{"compound": "substrate-free ZrO2 film 6 cation layers thick, cut parallel to the (010) plane of the monoclinic P21/c crystal", "system": "after adsorption of 2 H2O per 27 Å² on each of the two surfaces", "method": "HSE06 on r2SCAN+rVV10 geometries", "remark": "not checked against measurements; sensitive to the arrangement of H; the k-mesh can miss a band edge", "depth of the valence band maximum below the higher of the two surface vacuum levels [eV]": 6.86, "ionization energy of the surface with the lower vacuum level [eV]": 6.30, "electron affinity χ on the side with the higher vacuum level [eV]": 1.50, "E_vac − E_CBM on the side where the vacuum level is lower [eV]": 0.95, "calculated band gap (counting any surface states) [eV]": 5.36}
{"compound": "isolated slab with 7 metal-atom layers built from bulk non-polar Pbcn Hf0.5Zr0.5O2 in the (101) orientation", "system": "clean slab, Hf and Zr on alternating planes, indexed to a 4.9 × 5.7 × 5.2 Å bulk cell", "method": "r2SCAN+rVV10", "remark": "not checked against measurements; the k-mesh can miss a band edge", "mean ionization potential (IP) of the top and bottom surfaces [eV]": 6.74, "electron affinity referenced to the mean vacuum level of the two surfaces [eV]": 2.41, "calculated band gap (counting any surface states) [eV]": 4.32}
{"compound": "substrate-free HfO2 film 6 cation layers thick, cut parallel to the (100) plane of the monoclinic P21/c crystal", "system": "1 O removed per 27 Å² of each surface, with 2 Cl added in place of each", "method": "r2SCAN+rVV10", "remark": "not checked against measurements; the k-mesh can miss a band edge", "mean ionization potential (IP) of the top and bottom surfaces [eV]": 8.19, "electron affinity referenced to the mean vacuum level of the two surfaces [eV]": 3.96, "calculated band gap (counting any surface states) [eV]": 4.23}